Simulation summary

compound, case, theory, remark, result
P4/mmm CoPt(101) on I4/mcm Ir3Si(101), -, r2SCAN+rVV10, -, W_sep 4.67 J/m²; closest atomic contact across the interface 2.48 Å; contact potential -0.06 eV
tetragonal CuBSe2(101) with a cubic CeO2(110) overlayer, -, r2SCAN+rVV10 with HSE06 band edges, -, valence-band edge of the film above that of the substrate -2.46 eV; conduction-band edge of the film above that of the substrate -1.33 eV
ErGa2 on β-Ga2O3(100), -, r2SCAN with HSE06 band edges, this method failed its lab check; 4f levels left out, Schottky barrier height for electrons 0.05 eV; Schottky barrier height for holes 4.13 eV
Ama2 Sr2GeSe4(010) on Cmcm Ta3N5(001), -, r2SCAN+rVV10, -, W_sep 0.86 J/m²; closest atomic contact across the interface 2.53 Å; interface dipole -0.60 eV
ML ZrNCl on a Ni(111) electrode, -, r2SCAN+rVV10, -, unrelaxed work of adhesion 0.388 J/m²; interlayer distance 2.922 Å; contact work function 5.072 eV; vacuum level with the sheet relative to that without it -0.339 eV
Ti(0001) on Pt2Si(101) (ThH2 structure), -, r2SCAN+rVV10, -, interfacial distance 1.97 Å
rhombohedral LiPb(11-20) grown on orthorhombic TiGe2(010), -, r2SCAN+rVV10, -, W_sep 1.22 J/m²; closest atomic contact across the interface 2.57 Å; contact potential -0.86 eV
β-K2SO4(010) grown on cubic BaZrO3(110), -, r2SCAN+rVV10, -, W_sep 1.03 J/m²; closest atomic contact across the interface 2.30 Å; interface dipole -0.69 eV
"NiSi2 on Si(110), with segregated Se", -, DFT (r2SCAN), -, interfacial energy γ 0.84 J/m²
trigonal MgAl2C2(10-11) grown on orthorhombic BaCu2Se2(100), -, r2SCAN+rVV10, -, W_sep 1.78 J/m²; closest atomic contact across the interface 1.96 Å; interface dipole -1.15 eV
β-AlGaO3/β-Al1.5In0.25Ga0.25O3 heterostructure on β-Ga2O3(001), -, a dielectric-dependent hybrid+SOC, -, conduction-band edge of the second layer above that of the first layer -0.008 eV; computed bandgap of the first layer 6.044 eV; computed bandgap of the second layer 6.210 eV
Al0.0625Ga0.9375Sb/Al0.3125Ga0.6875Sb on GaSb(001), -, HSE06+SOC, -, conduction-band edge of the second layer above that of the first layer 0.236 eV; valence-band edge of the first layer above that of the second layer 0.107 eV; computed bandgap of the first layer 0.640 eV; computed bandgap of the second layer 0.984 eV
cubic Cu3Au(111) grown on trigonal PtS2(0001), -, r2SCAN+rVV10, -, closest atomic contact across the interface 2.32 Å; interface dipole -0.45 eV
monoclinic MoO2(010) grown on α-B6O(0001), -, r2SCAN+rVV10, -, closest atomic contact across the interface 1.39 Å; interface dipole 1.36 eV
tetragonal BaWO4(001) with a cubic Cu3TaS4(100) overlayer, -, r2SCAN+rVV10 with HSE06 band edges, -, valence-band edge of the film above that of the substrate 2.75 eV; conduction-band edge of the film above that of the substrate -0.62 eV
hexagonal Co(10-11) grown on hexagonal MnAs(10-10), -, r2SCAN+rVV10, -, W_sep 3.03 J/m²; closest atomic contact across the interface 2.33 Å; contact potential 0.15 eV
β-(Al0.625Ga0.375)2O3/β-(Al0.25Ga0.75)2O3 heterostructure on β-(Al0.625Ga0.375)2O3(001), -, a dielectric-dependent hybrid+SOC, this method failed a lab check: barrier for holes, valence-band edge of the first layer above that of the second layer -0.182 eV
fcc Cu(110) grown on monoclinic LaTaO4(001), -, r2SCAN+rVV10, -, closest atomic contact across the interface 1.90 Å; interface dipole 1.58 eV
NbCr2 on 4H-SiC(000-1), -, DFT (r2SCAN), -, interfacial energy γ 1.82 J/m²
hexagonal TaSi2(0001) grown on hexagonal CdSe(10-10), -, r2SCAN+rVV10, -, closest atomic contact across the interface 2.63 Å; interface dipole -0.60 eV
α-Ti3AlC2(0001) grown on tetragonal HgCdTe2(100) [zincblende (110)], -, r2SCAN+rVV10, this method failed a lab check: work of separation, W_sep 2.61 J/m²
MgZnO (Mg content 6.25%)/MgZnO (Mg content 37.5%) heterostructure on ZnO(0001), -, HSE06+SOC, -, conduction-band edge of the second layer above that of the first layer 0.427 eV; computed bandgap of the first layer 2.606 eV; computed bandgap of the second layer 3.341 eV
Ga in place of Si at the interface of NiSi(100) on Si(111), 1.3×10¹⁴ per cm², DFT (r2SCAN), an idealized interface; this method failed its lab check, change in n-type Schottky barrier height (doped − undoped) 0.08 eV
I4/mcm CuAl2(110) on P-3m1 Ni2In3(01-11), -, r2SCAN+rVV10, -, W_sep 1.96 J/m²; closest atomic contact across the interface 2.35 Å; contact potential 0.25 eV